Computed values

At the r2SCAN meta-GGA level, Pb3GeTeSSe2 in C2/m shows a volume of 28.1 Å³ per atom.
According to r2SCAN meta-GGA, Fe3Ir3Co8 in Cmmm (-3% uniaxial strain along [010]) has a magnetic moment of 1.86 μB per atom.